Calculated properties

1. Br1 F2 Rb1 (R-3m): vdW-DF3-opt1 formation energy -1.93 eV per atom
2. Fe2 Gd2 Mn1 (Immm): PBEsol+SOC density of states within about 0.2 eV of the Fermi level 1.138 states/eV per atom, largest spin moment on one atom 6.864 μB, largest orbital moment on one atom, in size 0.022 μB
3. Be1 S1 (P4_2/mnm): DFT (r2SCAN) (remark: without LO-TO splitting) highest zone-center phonon 616 cm⁻¹
4. LaPdZnGe2 (I-4m2): r2SCAN+SOC formation energy -0.77 eV per atom
5. Al1 In1 Sc1 Ti1 (I4/mmm): hybrid DFT (HSE06) transverse speed of sound in a polycrystal 3.403 km/s, elastic Debye temperature 416.9 K
6. Ba1 Br1 P1 Sr1 (R3m): PET-OMAD-S (machine-learned potential) shear modulus (Hill average) 13.69 GPa, Young's modulus (Hill average) 35.43 GPa, elastic constant C11 51.78 GPa, elastic constant C12 21.41 GPa, elastic constant C13 14.91 GPa, elastic constant C33 52.18 GPa
7. C1 Co1 N2 (P6_3/mmc), (0001) biaxial strain, ε = -1%: optB86b-vdW calculated band gap 0.00 eV
8. Mg3Cd3S4Te2 (P3m1): DFT (LDA) volume 26.6 Å³ per atom
9. TiIr (Cmcm): MS-B86bl (remark: doubtful: it includes the strain energy of another functional's geometry) energy relative to the Cmmm structure 6.27 meV/atom
10. Mg2 Se1 Te1 (P3m1), at 4.5 GPa: PET-OMAD-S (machine-learned potential) lowest optical phonon at the zone centre (negative if imaginary) 26.72 cm⁻¹
11. Cd3 Hg5 S6 Se2 (P3m1): MACE-MPA-0 (machine-learned potential) elastic constant C44 11.76 GPa, Poisson's ratio (Hill average) 0.362, longitudinal speed of sound in a polycrystal 3.193 km/s, transverse speed of sound in a polycrystal 1.484 km/s, elastic Debye temperature 164.3 K
12. Li1 P1 Zn1 (P4/nmm): PET-OMat-S (machine-learned potential) lowest optical phonon at the zone centre (negative if imaginary) 112.5 cm⁻¹
13. Au1 Sb1 Sn1 (P3m1), at 1.5 GPa: DFT-PBEsol lowest optical phonon at the zone centre (negative if imaginary) 99.31 cm⁻¹
14. I2 Li1 Rb1 (Cmcm): DFT (LDA) electron effective mass 0.30 electron masses
15. Pb4 S2 Se1 Te1 (P4mm), ε = +4.5% along [100], all other strain components zero: DFT (r2SCAN) energy relative to the unstrained cell 14.30 meV/atom, uniaxial stress, positive in tension 3.261 GPa
16. Li2LuYSe4 (P2/m): r2SCAN+D3(BJ) (remark: doubtful) electron effective mass 0.44 electron masses
17. Pd2AlSn3 (Pn-3m): DFT-PBEsol formation energy -0.45 eV per atom
18. Al3 Ga4 In1 Sb8 (R3m): DFT (r2SCAN) formation energy -0.23 eV per atom
19. Cs1 Ge1 S2 Te1 (P1): DFT-PBEsol bulk modulus 14 GPa
20. Cu1 O1 Sc1 Se1 (P4/nmm): DFT-PBEsol (remark: without LO-TO splitting) highest zone-center phonon 559 cm⁻¹
21. Cs2TaOI4Br (I4mm): OFR2 (remark: doubtful) hole mass (harmonic mean over directions) 0.755 m_e
22. Ga4 P4 S1 Zn1 (R3m), (11-20) biaxial strain, ε = +1%: DFT-PBEsol volume 20.3 Å³ per atom
23. Cd3 Mg1 Te4 (Pmm2), [001]–[010] shear strain: +3.6%: DFT-PBEsol (remark: without LO-TO splitting) highest zone-center phonon 251 cm⁻¹
24. Sc1 Sn1 Zr1 (I4mm): PET-OMat-S (machine-learned potential) lowest optical phonon at the zone centre (negative if imaginary) 145.7 cm⁻¹
25. Ba2TiPtO6 (Fm-3m): DFT-PBEsol (remark: doubtful) electron effective mass 0.40 electron masses
26. Cu1 Mg1 O2 (P4/mmm): DFT (r2SCAN) formation energy -1.54 eV per atom
27. Mn1 Rb2 S4 Sn1 (I-42m): DFT-PBEsol largest spin moment on one atom 4.188 μB
28. MoRuNi2 (I-4m2): hybrid DFT (HSE06) elastic constant C13 232.0 GPa, elastic constant C33 415.6 GPa, elastic constant C44 144.4 GPa, Poisson's ratio (Hill average) 0.320, longitudinal speed of sound in a polycrystal 6.415 km/s, transverse speed of sound in a polycrystal 3.298 km/s
29. C3 Si6 Sn1 (Cm): DFT-PBEsol bulk modulus 129 GPa
30. Ca1 F6 Ti1 (Fm-3m): WC calculated smallest direct gap 4.879 eV
31. LaAu2Pb2 (I4/mmm): DFT (r2SCAN) lowest optical phonon at the zone centre (negative if imaginary) -44.33 cm⁻¹
32. corundum-type V2O3 (R-3c), -3.6% biaxial strain in the (10-10) plane: DFT (r2SCAN) lattice constant c 13.51 Å, density 5.127 g/cm³, mean distance to the nearest neighbour 1.929 Å, shortest distance from V to its first shell of neighbours 1.922 Å, longest distance from V to its first shell of neighbours 2.065 Å, strain normal to the (10-10) plane 4.436 %; vs measured: unstrained V2O3 (D5_1 type (corundum), R-3c): a = 4.94, c = 13.95 Å; unstrained V2O3 (karelianite, R-3c): density 5.021 g/cm³ (X-ray density from cell volume, diffraction)